Calculated properties

H₂O on clean Ta-terminated θ-TaN(0001) (coverage 1.12 per nm², reacted: split into O (on Ta) and 2 × H (on Ta), 2 O-H bonds opened) was studied in RPBE (remark: the same calculation in r2SCAN+rVV10 missed its lab check; the surface is metastable, as it has a lower form; other products may be lower), where its reactive adsorption energy from the gas (negative if exothermic) equals -4.71 eV.

the gas-phase reaction SnMe3(OSiH3) → SnMe2(OSiH3) + Me was studied in a collision-limit estimate on ωB97M-V//PBE0-D3(BJ) (remark: not checked against measurements), where its log10 of an upper bound on the high-pressure rate constant in s⁻¹ at 200 °C equals -14.1, its log10 of an upper bound on the high-pressure rate constant in s⁻¹ at 300 °C equals -8.5 and its log10 of an upper bound on the high-pressure rate constant in s⁻¹ at 400 °C equals -4.5.

Within r²SCAN ΔSCF on r²SCAN+rVV10 geometries, an O atom (in C4H12HfO4; bonded to C and Hf, and to Si of the surface) of reacted Hf(OMe)4 (inserted into a surface Ge-Si bond) on Si₀.₅Ge₀.₅(100)-2×1 with 1 ML of H (one on every dimer atom) (0.82 nm⁻² coverage) (remark: not checked against measurements; one random arrangement of the alloy; other products may be lower) is found to have a ΔBE(O 1s) vs. O bonded to C and Hf in Hf(OMe)4(g) of 0.79 eV, an initial-state part of the O 1s shift (relative to O bonded to C and Hf in gaseous Hf(OMe)4) of 2.44 eV and a final-state (screening) part of the O 1s shift (relative to O bonded to C and Hf in gaseous Hf(OMe)4) of -1.65 eV.

Within CCSD(T)//ωB97X-D3(BJ), the gas-phase dissociative ionization e⁻ + Hf(NH2)(NMe2) → Hf(NH2)⁺ + NMe2 + 2 e⁻ (remark: not checked against measurements) is found to have a thermochemical threshold E_th(0 K) of 10.36 eV.

Within PBEsol ΔSCF on r²SCAN+rVV10 geometries, a Si atom (bonded to 3 C and Cl) of intact adsorbed SiMe3Cl on bare, unpassivated (100) MgO (0.71 nm⁻² coverage) (remark: not checked against measurements; at best metastable, as a reacted form is lower) is found to have a ΔE_B(Si 2p3/2) relative to Si bound to one Cl and 3 C in gaseous (CH3)3SiCl of -0.52 eV.

Within GGA-PBEsol, the band of the S-H stretch of SH2 bonded to Zn (the 3rd highest in wavenumber of 6 such; one mode per cell) on zinc-blende ZnS(110), with one H2S for each top Zn, a third of them split into SH and H (1.2 nm² cell) (remark: not checked against measurements) is found to have an out-of-plane IR intensity per cell of 35 km/mol.

Within HSE, a Ta-for-B substitution in Al₇BN₈ (space group #8) (ordered phase of the alloy) (remark: a charge may not be stable; the carriers may be the host's own) is found to have a lowest stable charge state of -2 e.

aqueous [MoOF5(OH)]²⁻ (pentagonal bipyramidal, singlet) was studied in B3LYP-D4/C-PCM with no outer waters, where its shortest bond distance d(Mo–F) equals 1.975 angstrom, its maximum Mo–F bond length equals 2.025 angstrom, its bond length R(Mo–O_oxo) equals 1.695 angstrom and its r(Mo-OH) equals 1.988 angstrom.

the intra-sublayer S divacancy in free-standing 1T-phase monolayer HfS₂ was studied in HSE (remark: a further charge may be stable), where its stable defect charge q (E_F = midgap) equals 2 e, its q_max (stable charge states) equals 2 e and its most negative stable charge state equals 0.00 e.

Within DD-PBE0, the chlorine-on-oxygen substitutional defect in amorphous indium-gallium-zinc oxide (In:Ga:Zn molar ratio of 5:1:6) (site: O, original neighbors: Zn 1.94 Å, Zn 1.97 Å, Zn 2.03 Å, In 2.10 Å, Fermi level: CBM, reference states: ½Cl₂ and ½O₂) (remark: a learned potential made the glass; not checked against measurements; one site in one model) is found to have a formation energy in charge state +1 of 1.67 eV.

Within RPBE, L11 PtCu (space group #166) (remark: not checked against measurements) is found to have a squared Drude plasma frequency (ħω_p)² along a of 56.4 eV² and a c-axis Drude plasma energy squared of 23.2 eV².

A surface Si atom (bonded to 6 Ni and Si, and to Mo of the adsorbate; 1.1 Å below the adsorbate-free surface's top heavy atom) beside intact adsorbed MoO2Cl2 on clean (010)-oriented NiSi surface (Pnma convention, b shorter than a and c) (0.89 nm⁻² coverage) was studied in r²SCAN on r²SCAN+rVV10 geometries (remark: the thin slab distorts; the surface is metastable, as it has a lower form), where its Q_Bader of Si (ground state) equals 0.36 e and its Bader charge on Si in the core-hole state, including the charge of the hole equals -0.45 e.

Ta in an interstitial position in 3R-MoS₂ was studied in HSE, where its Ta–S nearest-neighbour bond length for charge +3 equals 2.42 angstrom, its Ta–S nearest-neighbour bond length for charge +2 equals 2.41 angstrom, its Ta–S nearest-neighbour bond length for charge +1 equals 2.37 angstrom and its Ta–S nearest-neighbour bond length for charge 0 equals 2.36 angstrom.

The reaction O-[C3H9Si]* + Hf(NMe2)4 → O-Hf(NMe2)3* + [C3H9Si]NMe2 (Hf(NMe2)4 = tetrakis(dimethylamido)hafnium) at a full inhibitor layer of chlorotrimethylsilane (bound by SiMe3Cl + H* → SiC3H9* + HCl; 2.5 per nm²) on amorphous HfO2 with 6.7 OH per nm² (1.19 nm² cell, gas at 10 Pa) was studied in transition-state theory on HSE06-D3(BJ)//r²SCAN+rVV10 (remark: not checked against measurements; an unconfirmed saddle; one patch of a glass that a learned potential made; other bonds change too; with estimated vibrations), where its base-10 logarithm of the per-site net rate in s⁻¹ at 150 °C, assuming no competing reactions equals -20.7, its base-10 logarithm of the per-site net rate in s⁻¹ at 250 °C, assuming no competing reactions equals -18.3 and its base-10 logarithm of the per-site net rate in s⁻¹ at 350 °C, assuming no competing reactions equals -16.6.

the C54 TiSi₂ (131) twin boundary with P substituting for Ti (2.74 at./nm² of solute, a < b < c) was studied in r²SCAN, where its nearest-neighbour P–Si spacing (minimum) equals 2.39 angstrom, its nearest-neighbour P–Ti spacing (minimum) equals 2.49 angstrom, its Q_Bader of solute P equals -1.21 e and its solute-induced expansion normal to the boundary (relative to the clean boundary) equals 0.01 angstrom.

Within a mean-field microkinetic model on RPBE//rev-vdW-DF2 (worse than guessing on published processes), thermal ALD of TiAl on Al-terminated γ-TiAl(110) from TiCl4, then AlH3(N(CH3)3) (doses: 10 Pa for 2 s then 100 Pa for 10 s, with 5 s purges) (remark: this model missed its lab check; some by-products' volatility is assumed; saturation is unsure, as dense layers rebuild the surface; the cycles deposit an excess of the co-reactant's metal; the amount may depend on the film's assumed reach; the co-reactant alone keeps depositing its own metal) is found to have a net growth per cycle (GPC) of Al at 400 °C of 550 atoms/nm² and a net growth per cycle (GPC) of Ti at 400 °C of 0.00 atoms/nm².

a freestanding Hf₀.₅Zr₀.₅O₂ membrane with (001) faces and 3 cation layers, derived from the polar oIII polymorph (Pca2_1) (clean slab, c as the polar axis, Hf layers alternating with Zr layers) was studied in r²SCAN+rVV10 (remark: not checked against measurements; it may have no barrier to the lower form; only metastable), where its E_vac(P+ face) − E_vac(P− face) equals -2.39 eV.

the exchange reaction CuI(g) + AlCl₃(g) → CuCl(g) + AlCl₂I(g) was studied in PW6B95-D3(BJ)//ωB97X-D3(BJ) (remark: not checked against measurements), where its Δ_rH(298 K) equals 55.8 kJ mol⁻¹.

The F-Zn pair (F_O–Zn_In) in c-In₂O₃ (charge 0, on the In site with 6 O at 2.13 to 2.23 Å, atom: F with 3 In at 2.18 to 2.34 Å, 1 Zn at 2.61 Å and 3 O at 2.73 to 2.80 Å, part of the defect) was studied in PBEsol ΔSCF on r²SCAN geometries (remark: such values missed their lab check, which had only other elements), where its ΔE_B(F 1s) relative to F_O (q = +1) equals -0.65 eV.

Within r²SCAN, an O atom (bonded to 3 Ga; 2.75 Å from the defect) at an O vacancy (charge +2; the missing O was bonded to 1 In, 2 Ga and 1 Zn; nearest metals Ga at 2.1 Å, Ga at 2.2 Å, In at 2.7 Å, Ga at 3.0 Å and Zn at 3.1 Å) in amorphous In-Ga-Zn-O (In:Ga:Zn = 2:1:1) (remark: such values missed their lab check; a learned potential made the glass; includes a lasting rearrangement of the glass) is found to have an oxygen-17 quadrupolar coupling C_Q of 5.28 MHz and an EFG asymmetry parameter η of 0.17.

The reaction MoO2Cl2 → MoOCl2* + O* (dissociative adsorption) on W(110) clean surface (periodic surface cell, 1.13 nm²) was studied in rev-vdW-DF2//r²SCAN+rVV10 (remark: r2SCAN+rVV10 missed its lab check on barriers; a barrierless path may exist; a higher saddle may lie on the way; a lower path may exist; a structure isn't fully relaxed; the saddle covers only a later part of the step), where its activation barrier relative to the start of the reaction pathway equals 0.03 eV, its transition-state energy relative to the separated reactants equals -4.66 eV and its reverse barrier equals 0.15 eV.

Within r²SCAN-D4//ωB97X-D3(BJ), the gas-phase dissociative ionization e⁻ + GaH3(NCMe) → GaH2(NCMe) + H⁺ + 2 e⁻ (NCMe: acetonitrile) (remark: not checked against measurements) is found to have a thermochemical threshold E_th(0 K) of 16.96 eV.

the reactant complex of the gas-phase reaction Si(CH3)3(NHSi(CH3)3) + C6H5OH → Si(CH3)3(OC6H5) + Si(CH3)3(NH2) (singlet; second reactant: a molecular model of a phenolic hydroxyl; surface modeled: an oxidised carbon mask, or a resist) was studied in ωB97X-D3(BJ), where its H-N bond distance (bond that forms during the reaction) equals 1.91 angstrom and its hydrogen-nitrogen bond order from Mayer analysis for the bond that the reaction forms equals 0.10.

An O atom (bonded to 1 In, 1 Ga and 1 Zn at 1.84 to 2.20 Å) in amorphous InGaZnO4 of low density (5.24 g/cm³) (defect-free, quenched sample 4) was studied in HSE06 on r²SCAN geometries (remark: such values missed their lab check; a learned potential made the glass), where its oxygen-17 quadrupolar coupling C_Q equals 3.96 MHz.